{"compound": "lone Cu adatom on Al(111) with Cu substituting for one in four surface-layer atoms", "method": "transition-state theory on RPBE with r2SCAN+rVV10's prefactor", "remark": "not checked against measurements; the adatom is partly embedded, or the surface buckles under it; the added element's arrangement is assumed", "jump rate per path along the easiest diffusion direction at 25 °C [s⁻¹]": 3600, "jump rate per path along the easiest diffusion direction at 100 °C [s⁻¹]": 240000, "jump rate per path along the easiest diffusion direction at 250 °C [s⁻¹]": 2.9e+07, "jump rate per path along the easiest diffusion direction at 400 °C [s⁻¹]": 4.2e+08}
{"compound": "ZrO2:(Si,Ti) in the polar Pca2₁ phase, on 3.12% and 3.12% of cation sites respectively", "system": "stress-free, one quasi-random Zr30SiTiO64 cell, uniform polarization reversal with the polar and spacer layers swapping roles", "method": "r2SCAN+rVV10", "remark": "not checked against measurements; the polar phase is strongly distorted; the path passes a structure below both polar states", "ferroelectric switching energy barrier [meV per formula unit]": 0.7}
{"compound": "cubic copper", "space_group": "No. 225", "system": "Br interstitial defect, most stable site, Br next to 6 Cu, host Cu displaced off the lattice sites, Br taken from Br2 gas", "method": "r2SCAN", "remark": "not checked against measurements; the small cell strains the interstitial, raising its energy", "solution energy E_sol excluding zero-point energy [eV]": 5.48, "solution energy E_sol including zero-point energy [eV]": 5.51}
{"compound": "cubic zinc telluride", "system": "defect pair of substitutional Cl on the Te site and substitutional P on the Te site, charge 0, Cs symmetry", "method": "PBEsol at r2SCAN's lattice", "⟨d(P–Zn)⟩ (defect P, 4 neighbors, 64-site cell, 1 k-point) [Å]": 2.322, "⟨d(Cl–Zn)⟩ (defect Cl, 3 neighbors, 64-site cell, 1 k-point) [Å]": 2.583}
{"compound": "In-Ga-Zn oxide (amorphous, 2:3:1 metal atomic ratio)", "system": "O atom (bonded to 2 In and 1 Ga; 3.17 Å from the defect) at an O vacancy holding two H (charge +2; as one H on metal and a hydroxyl; the missing O was bonded to 1 In and 2 Ga; nearest metals Ga at 1.9 Å, In at 1.9 Å, Ga at 3.1 Å, Ga at 3.2 Å and Ga at 3.6 Å)", "method": "r2SCAN", "remark": "not checked against measurements; a learned potential made the glass; includes a lasting rearrangement of the glass; without the cell's charged background, about 0.2 eV higher per unit of positive charge; with the core hole its sign may differ", "initial-state O 1s core-level shift (CLS) from the mean O binding energy in the defect-free film [eV]": -0.25, "defect-induced initial-state shift in the O 1s binding energy of the same atom [eV]": 0.12}
{"compound": "Bi on W's site in amorphous Ta40W35Si25", "system": "mean over sites", "method": "RPBE on r2SCAN geometries", "remark": "not checked against measurements; a learned potential made the glass; some hops differ from the host atom's; only 1 site gave a value; sites were chosen for an easy hop of the host's atom", "Eb(solute–V_W), neighbouring pair, positive for attraction [eV]": 0.34, "activation energy offset from tungsten self-diffusion by vacancy hopping (migration energy difference minus vacancy binding energy) [eV]": -2.76}
{"compound": "amorphous InGaZnO4 generated with a cooling rate of 3 K/ps", "system": "Zn atom (with a share of the trapped electrons; neighbours O at 2.06 and 2.08 Å; nearest metal Zn at 2.53 Å; 1.34 Å from the defect) at an O vacancy with one H 3.4 Å away (charge -1; as H on metal; the missing O was bonded to 2 Ga and 2 Zn; the metals nearest to the vacant site are Zn at 1.3 Å, Zn at 1.6 Å, Ga at 2.3 Å, In at 2.8 Å and Ga at 3.2 Å)", "method": "HSE06 on r2SCAN geometries", "remark": "such values missed their lab check; a learned potential made the glass; it may ionize in a larger cell; metals trap two of the electrons, and in HSE06 such forms are almost never as stable as charge +1; the sign means little, as η is near 1", "⁶⁷Zn quadrupolar coupling constant C_Q [MHz]": 23.4, "η (EFG)": 0.97}
{"compound": "InAlP2 (space group P-4m2) in which C replaces 6.25% of the In atoms (6.8×10²⁰ cm⁻³)", "system": "ordered alloy, periodic array of neutral dopants, at the undoped r2SCAN lattice, site symmetry m, no spin-orbit coupling", "method": "r2SCAN", "remark": "not checked against measurements; another form is close in energy, and other methods may prefer it", "calculated mean energy of the in-gap dopant band (minority spin, VBM = 0) [eV]": 1.46, "calculated lower edge of the minority-spin impurity band in the gap relative to the VBM [eV]": 1.38, "calculated energy from the top of the valence band to the top of the minority-spin impurity band within the bandgap [eV]": 1.52, "degree of filling of the minority-spin dopant band in the forbidden gap [%]": 0.0, "fraction of the minority-spin in-gap impurity band localized on C [%]": 33, "combined contribution of the sites adjacent to the C dopant to the spin-minority defect band in the gap [%]": 19}
{"compound": "AlAs", "space_group": "F-43m", "system": "in hydrostatic tension", "method": "PBEsol", "negative pressure −P at an average linear strain of 12% [GPa]": 11.5, "negative pressure −P at an average linear strain of 14% [GPa]": 11.8, "negative pressure −P at an average linear strain of 16% [GPa]": 11.8, "negative pressure −P at an average linear strain of 18% [GPa]": 11.6, "negative pressure −P at an average linear strain of 20% [GPa]": 11.4}
{"compound": "cubic zirconium nitride", "space_group": "No. 225", "system": "P interstitial migration, at rest P takes a site of N and pushes that atom out, at the highest saddle for diffusion in three dimensions, P next to 2 N and 2 Zr", "method": "r2SCAN", "remark": "rough, from a coarse k-mesh", "relaxation volume ΔV_rel [Å3]": 22.3}
{"compound": "unpassivated (110) face of rutile-structured GeO2", "system": "ordered monolayer of the amine C12H27N (R-NH2 → RNH2*, R = dodecyl), 2.8 molecules per nm², 1 per cell", "method": "rev-vdW-DF2", "remark": "this kind of calculation missed its lab check; sensitive to the slab's thickness; such changes were mostly too negative", "work function shift ΔΦ on coating (vacuum-level step, excluding band bending) [eV]": -2.76}
{"compound": "reaction Rh(EtCp)(cod)* → Rh(cyclo[C(CHCH3)CHCHCHCH])(cod)* + H* on Rh(211) precovered with 7.9 NH per nm²", "system": "1.78 nm² cell, cod: 1,5-cyclooctadiene", "method": "harmonic transition-state theory on r2SCAN+rVV10//rev-vdW-DF2", "remark": "the same calculation in rev-vdW-DF2 missed its lab check on clean surfaces' barriers; any barrier to entering the layer is left out; the slab's lower magnetic state isn't used; may be too fast, as any rise to the separated fragments isn't counted", "log10 of the reactive uptake coefficient at 300 °C, excluding site blocking by the layer": -0.9}
{"compound": "A-type lanthana", "system": "defect pair of substitutional Ge on the La site and substitutional N on the O site, charge +1, spin 1/2, on the O site with 4 La at a mean 2.39 Å, about C1 symmetry, nucleus: La with 7 O at 2.40 to 2.75 Å, 4.98 Å from the atom with the most spin", "method": "HSE06", "remark": "this charge is never the stable one; the isotropic part lacks core polarization", "¹³⁹La A-tensor principal component (smallest in magnitude) [MHz]": 16.7, "intermediate-magnitude principal value of the ¹³⁹La hyperfine tensor [MHz]": 16.8, "largest-magnitude principal value of the ¹³⁹La hyperfine tensor [MHz]": 34.3}
{"compound": "tetragonal iridium oxide", "space_group": "No. 136", "system": "In solute, rich limits set by the pure elements or spontaneous vacancies, ignoring other compounds", "method": "RPBE on r2SCAN geometries", "remark": "not checked against measurements; this route is in doubt", "equilibrium Ea for interstitial diffusion from the ground-state site, Ir-rich [eV]": 5.97, "equilibrium Ea for interstitial diffusion from the ground-state site, O-rich [eV]": 7.79}
{"compound": "Cl_i in a-In-Ga-O (In:Ga = 3:1)", "system": "mean over sites, Fermi level at the conduction band minimum, against ½Cl2", "method": "HSE06 (relaxed in HSE06)", "remark": "a learned potential made the glass; not checked against measurements", "formation energy in charge state -1 [eV]": 0.02}
{"compound": "Zn/Mo co-substituted GaN in the layered hexagonal phase, kept flat, with cation-site fractions of 25% and 8.33%, respectively", "system": "stress-free, one quasi-random Ga32Zn12Mo4N48 cell", "method": "r2SCAN", "remark": "not checked against measurements", "a [Å]": 3.338, "c-axis length [Å]": 4.766}